{"compound": "AuSn₂", "space_group": "R-3m", "method": "r2SCAN", "states at the Fermi level per eV per atom of its element (Au 5d)": 0.11, "states at the Fermi level per eV per atom of its element (Sn 5s)": 0.11, "states at the Fermi level per eV per atom of its element (Sn 5p)": 0.41}